{"compound": "Ca4HfO8Pt", "space_group": "P2/m", "method": "v2-sregTM", "median optical transition energy [eV]": 7.521}
{"compound": "O6Pd3Zn", "space_group": "Cmmm", "system": "uniaxial strain ∥ [010]: -1.5%", "method": "PBEsol", "median optical transition energy [eV]": 2.371, "strain energy Es [meV per atom]": 2.034, "applied uniaxial stress (σ > 0 for tension) [GPa]": -3.809}
{"compound": "AlLiSe2", "space_group": "Pmm2", "method": "PBEsol", "median optical transition energy [eV]": 6.051, "total-energy difference E − E(ordered I-42d) [meV per atom]": 21.53}
{"compound": "AuCl3", "space_group": "P21/c", "method": "rev-vdW-DF2", "median optical transition energy [eV]": 3.808}
{"compound": "Rn", "space_group": "Fm-3m", "method": "rVV10", "median optical transition energy [eV]": 8.432}
{"compound": "palmierite-type Ba3O8V2", "system": "uniaxial strain ∥ [1-100]: +0.5%", "method": "r2SCAN", "median optical transition energy [eV]": 7.979, "strain energy Es [meV per atom]": 0.066, "applied uniaxial stress (σ > 0 for tension) [GPa]": 0.390}
{"compound": "AsF6Na2Rb", "space_group": "Fm-3m", "method": "G0W0+BSE", "median optical transition energy [eV]": 8.861}
{"compound": "Ba2H2S", "space_group": "I4/mmm", "system": "lattice fixed to that of Ra2SH2", "method": "PBEsol", "median optical transition energy [eV]": 5.396}
{"compound": "Ca2O4Sn", "space_group": "Fddd", "system": "lattice fixed to that of Sr2SnO4", "method": "r2SCAN", "median optical transition energy [eV]": 8.169}
{"compound": "SrHfSb2O8", "space_group": "P-3m1", "method": "r2SCAN", "median optical transition energy [eV]": 8.520}
{"compound": "ordered Zn0.5Cd0.5S0.5Se0.25Te0.25", "space_group": "Aem2", "method": "r2SCAN", "median optical transition energy [eV]": 5.582, "total-energy difference E − E(ordered C2) [meV per atom]": 7.957}
{"compound": "BNH5Br", "space_group": "Cmc21", "system": "on the lattice of BNH5Cl", "method": "HLE17", "median optical transition energy [eV]": 11.06}